Within LAK with a full core hole on r2SCAN geometries, an O atom (neighbours Ga at 1.88 Å (which has 4 O), Ga at 1.91 Å (4 O), Zn at 1.91 Å (3 O); 2.35 Å from the defect) at an O vacancy (charge +2; the missing O was bonded to 1 Ga and 3 Zn; nearest metals Ga at 2.1 Å, Zn at 2.2 Å, Zn at 2.3 Å, Zn at 2.4 Å and Zn at 3.7 Å) in amorphous Ga-Zn mixed oxide with a molar Ga-to-Zn ratio of 1:1 (remark: such values missed their lab check; a learned potential made the glass) is found to have a defect-induced shift of the same atom's O K-edge onset of 0.14 eV and an O K-edge XAS spectral centroid relative to that of the same atom in the absence of the defect of 0.09 eV.
An O atom (neighbours Ga at 1.80 Å (which has 4 O), Ga at 1.86 Å (4 O), Ga at 2.27 Å (4 O); 2.59 Å from the defect) at an O vacancy (charge 0; the missing O was bonded to 2 In and 1 Ga; nearest metals Ga at 1.4 Å, In at 2.0 Å, In at 2.0 Å, Ga at 3.1 Å and Zn at 3.1 Å) in a-InGaZnO4 (low density, 4.75 g/cc) was studied in LAK with a full core hole on r2SCAN geometries (remark: such values missed their lab check; a learned potential made the glass), where its defect-induced shift of the same atom's O K-edge onset equals -1.41 eV and its O K-edge XAS spectral centroid relative to that of the same atom in the absence of the defect equals -0.37 eV.
Within LAK with a full core hole on r2SCAN geometries, an O atom (of a hydroxyl; neighbours Zn at 1.97 Å (which has 5 O), Zn at 2.03 Å (5 O), Zn at 2.10 Å (5 O); H at 0.969 Å; 0.97 Å from the defect) at interstitial H (charge +1; as a hydroxyl; nearest metals Zn at 2.4 Å, Zn at 2.5 Å, Zn at 2.6 Å, Zn at 2.6 Å and Zn at 2.7 Å) in amorphous In-Zn mixed oxide with a molar In-to-Zn ratio of 1:5 (remark: such values missed their lab check; a learned potential made the glass; includes a lasting rearrangement of the glass) is found to have a defect-induced shift of the same atom's O K-edge onset of 1.26 eV and an O K-edge XAS spectral centroid relative to that of the same atom in the absence of the defect of 1.28 eV.
Within LAK with a full core hole on r2SCAN geometries, an O atom (neighbours In at 2.08 Å (which has 4 O), In at 2.10 Å (6 O), In at 2.11 Å (5 O), In at 2.23 Å (6 O); 2.82 Å from the defect) at an O vacancy (charge +2; the missing O was bonded to 4 In; nearest metals In at 2.4 Å, In at 2.6 Å, In at 2.6 Å, In at 2.7 Å and Ga at 3.8 Å) in amorphous indium gallium zinc oxide with an atomic ratio of In:Ga:Zn = 3:2:1 (remark: such values missed their lab check; a learned potential made the glass) is found to have a defect-induced shift of the same atom's O K-edge onset of -0.12 eV and an O K-edge XAS spectral centroid relative to that of the same atom in the absence of the defect of -0.03 eV.
An O atom (of a hydroxyl; neighbours Ga at 1.94 Å (which has 4 O), Zn at 2.04 Å (4 O); H at 0.970 Å; 0.97 Å from the defect) at interstitial H (charge +1; as a hydroxyl; nearest metals Ga at 2.5 Å, Zn at 2.5 Å, In at 3.0 Å, Ga at 3.4 Å and In at 3.4 Å) in amorphous In-Ga-Zn oxide (In:Ga:Zn = 1:4:1) was studied in LAK with a full core hole on r2SCAN geometries (remark: such values missed their lab check; a learned potential made the glass), where its defect-induced shift of the same atom's O K-edge onset equals 2.01 eV and its O K-edge XAS spectral centroid relative to that of the same atom in the absence of the defect equals 0.91 eV.
An O atom (of a hydroxyl; neighbours Ga at 1.88 Å (which has 4 O), Zn at 1.99 Å (4 O); H at 0.989 Å; 0.99 Å from the defect) at interstitial H (charge +1; as a hydroxyl; nearest metals Ga at 2.4 Å, Zn at 2.4 Å, Zn at 2.4 Å, Zn at 2.7 Å and Zn at 2.9 Å) in amorphous Ga-Zn mixed oxide with a molar Ga-to-Zn ratio of 1:2 was studied in r2SCAN with half a core hole (remark: such values missed their lab check; a learned potential made the glass; includes a lasting rearrangement of the glass), where its defect-induced shift of the same atom's O K-edge onset equals 1.96 eV and its O K-edge XAS spectral centroid relative to that of the same atom in the absence of the defect equals 1.39 eV.
A hydroxyl's O at interstitial H (charge +1) in amorphous In-Ga-Zn oxide (In:Ga:Zn = 1:3:6) was studied in LAK with a full core hole on r2SCAN geometries (remark: such values missed their lab check; a learned potential made the glass; some sites aren't minima in HSE06; some sites include a lasting rearrangement of the glass), where its E_onset(defect) − E_onset(defect-free) for the O K edge of the same atom, averaged over the 3 sites bound to 1 In and 1 Zn equals 1.87 eV, its E_onset(defect) − E_onset(defect-free) for the O K edge of the same atom, averaged over the 6 sites bound to 1 In and 2 Zn equals 1.73 eV, its O K-edge NEXAFS onset shift from the defect-free reference at the same atom, averaged over 8 sites with 3 Zn nearest neighbors equals 2.00 eV, its O K-edge absorption centroid shift relative to the same atom without the defect, averaged over 31 sites equals 0.96 eV, its ΔE_centroid (O K-edge XAS, same atom with defect minus without, min over 31 sites) equals 0.57 eV and its change in centroid energy of an atom's O K-edge absorption on introducing the defect, highest of 31 sites equals 1.43 eV.
Within LAK with a full core hole on r2SCAN geometries, an O atom (neighbours Ga at 1.84 Å (which has 4 O), Zn at 2.01 Å (3 O), Zn at 2.07 Å (4 O), In at 2.23 Å (6 O); 2.29 Å from the defect) at an O vacancy (charge +2; the missing O was bonded to 1 Ga and 2 Zn; nearest metals Zn at 2.0 Å, Ga at 2.4 Å, Zn at 2.7 Å, Zn at 2.8 Å and Ga at 3.3 Å) in amorphous indium gallium zinc oxide with an atomic ratio of In:Ga:Zn = 2:1:3 (remark: such values missed their lab check; a learned potential made the glass; includes a lasting rearrangement of the glass) is found to have a defect-induced shift of the same atom's O K-edge onset of 0.41 eV and an O K-edge XAS spectral centroid relative to that of the same atom in the absence of the defect of -0.15 eV.
Within LAK with a full core hole on r2SCAN geometries, an O atom (neighbours Zn at 1.94 Å (which has 4 O), Zn at 2.03 Å (3 O), In at 2.11 Å (5 O), Zn at 2.22 Å (5 O); 3.25 Å from the defect) at an O vacancy (charge 0; the missing O was bonded to 3 In and 2 Zn; nearest metals Zn at 1.6 Å, In at 1.9 Å, In at 2.4 Å, Zn at 2.4 Å and In at 2.7 Å) in amorphous In-Zn oxide (In:Zn = 1:2) (remark: such values missed their lab check; a learned potential made the glass; includes a lasting rearrangement of the glass) is found to have a defect-induced shift of the same atom's O K-edge onset of -0.76 eV and an O K-edge XAS spectral centroid relative to that of the same atom in the absence of the defect of 0.19 eV.
The O atom (of those within 4 Å) whose 1s level changes most at an O vacancy (charge +2) in amorphous In-Ga mixed oxide with a molar In-to-Ga ratio of 3:1 was studied in r2SCAN with a full core hole (remark: such values missed their lab check; a learned potential made the glass; some sites aren't minima in HSE06; some sites include a lasting rearrangement of the glass), where its shift in the O K-edge absorption threshold from that of the same atom with no defect, average of 35 sites equals -0.14 eV, its edge-onset shift ΔE in the O K-edge absorption spectrum versus the same atom in the defect-free host, lowest of 35 sites equals -0.77 eV, its O K-edge absorption onset shift relative to the same atom without the defect, maximum over 35 sites equals 0.62 eV, its standard deviation (1σ) of the O K-edge absorption onset shift over 35 sites equals 0.32 eV, its E_onset(defect) − E_onset(defect-free) for the O K edge of the same atom, averaged over the 7 sites bound to 2 In and 1 Ga equals -0.25 eV and its E_onset(defect) − E_onset(defect-free) for the O K edge of the same atom, averaged over the 6 sites bound to 2 In and 2 Ga equals 0.00 eV.
Within r2SCAN with a full core hole, an O atom (of a hydroxyl; neighbours Ga at 1.86 Å (which has 4 O), Ga at 2.04 Å (5 O); H at 1.007 Å; 1.01 Å from the defect) at interstitial H (charge +1; as a hydroxyl; nearest metals Ga at 2.3 Å, Ga at 2.5 Å, Zn at 2.6 Å, Ga at 2.6 Å and Zn at 3.1 Å) in amorphous Ga-Zn mixed oxide with a molar Ga-to-Zn ratio of 5:1 (remark: such values missed their lab check; a learned potential made the glass) is found to have a defect-induced shift of the same atom's O K-edge onset of 1.72 eV and an O K-edge XAS spectral centroid relative to that of the same atom in the absence of the defect of 1.29 eV.
The O atom (of those within 4 Å) whose 1s level changes most at an O vacancy (charge 0) in amorphous In-Ga mixed oxide with a molar In-to-Ga ratio of 2:1 was studied in LAK with a full core hole on r2SCAN geometries (remark: such values missed their lab check; a learned potential made the glass; some sites may ionize in a larger cell; some sites aren't minima in HSE06; some sites include a lasting rearrangement of the glass), where its shift in the O K-edge absorption threshold from that of the same atom with no defect, average of 29 sites equals -0.22 eV, its edge-onset shift ΔE in the O K-edge absorption spectrum versus the same atom in the defect-free host, lowest of 29 sites equals -0.86 eV, its O K-edge absorption onset shift relative to the same atom without the defect, maximum over 29 sites equals 0.60 eV, its standard deviation (1σ) of the O K-edge absorption onset shift over 29 sites equals 0.39 eV, its E_onset(defect) − E_onset(defect-free) for the O K edge of the same atom, averaged over the 4 sites bound to 2 In and 1 Ga equals -0.45 eV and its E_onset(defect) − E_onset(defect-free) for the O K edge of the same atom, averaged over the 6 sites bound to 2 In and 2 Ga equals -0.13 eV.
An O atom (of a hydroxyl; neighbours Zn at 2.01 Å (which has 4 O), Zn at 2.05 Å (4 O), Zn at 2.16 Å (4 O); H at 1.002 Å; 1.0 Å from the defect) at interstitial H (charge +1; as a hydroxyl; nearest metals Zn at 2.3 Å, Zn at 2.3 Å, Zn at 2.4 Å, Zn at 2.6 Å and Zn at 2.9 Å) in amorphous Ga-Zn oxide (Ga:Zn = 1:5) was studied in LAK with a full core hole on r2SCAN geometries (remark: such values missed their lab check; a learned potential made the glass), where its defect-induced shift of the same atom's O K-edge onset equals 1.78 eV and its O K-edge XAS spectral centroid relative to that of the same atom in the absence of the defect equals 1.12 eV.
An O atom (neighbours Ga at 1.86 Å (which has 4 O), Ga at 1.90 Å (4 O), Ga at 1.92 Å (4 O); 3.82 Å from the defect) at an O vacancy (charge +2; the missing O was bonded to 1 In and 2 Ga; nearest metals In at 1.9 Å, Ga at 2.0 Å, Ga at 2.6 Å, Ga at 2.7 Å and In at 3.3 Å) in amorphous In-Ga mixed oxide with a molar In-to-Ga ratio of 1:5 was studied in LAK with a full core hole on r2SCAN geometries (remark: such values missed their lab check; a learned potential made the glass; includes a lasting rearrangement of the glass), where its defect-induced shift of the same atom's O K-edge onset equals 0.64 eV and its O K-edge XAS spectral centroid relative to that of the same atom in the absence of the defect equals -0.15 eV.
An O atom (neighbours Ga at 1.80 Å (which has 4 O), In at 2.09 Å (5 O), In at 2.15 Å (5 O); 3.24 Å from the defect) at an O vacancy (charge +2; the missing O was bonded to 2 Ga and 1 Zn; nearest metals Ga at 1.7 Å, Ga at 2.3 Å, Zn at 2.5 Å, Ga at 3.4 Å and Zn at 3.7 Å) in amorphous indium gallium zinc oxide with an atomic ratio of In:Ga:Zn = 2:3:1 was studied in LAK with a full core hole on r2SCAN geometries (remark: such values missed their lab check; a learned potential made the glass; includes a lasting rearrangement of the glass), where its defect-induced shift of the same atom's O K-edge onset equals -1.09 eV and its O K-edge XAS spectral centroid relative to that of the same atom in the absence of the defect equals -0.09 eV.
An O atom (neighbours Zn at 1.89 Å (which has 3 O), Zn at 1.95 Å (4 O), Zn at 1.97 Å (5 O), In at 2.14 Å (5 O); 2.17 Å from the defect) at an O vacancy (charge 0; the missing O was bonded to 1 In and 3 Zn; nearest metals In at 1.7 Å, Zn at 1.8 Å, Zn at 2.1 Å, Zn at 2.5 Å and In at 3.3 Å) in amorphous In-Zn mixed oxide with a molar In-to-Zn ratio of 1:3 was studied in r2SCAN with half a core hole (remark: such values missed their lab check; a learned potential made the glass; it may ionize in a larger cell), where its defect-induced shift of the same atom's O K-edge onset equals 0.13 eV and its O K-edge XAS spectral centroid relative to that of the same atom in the absence of the defect equals 0.02 eV.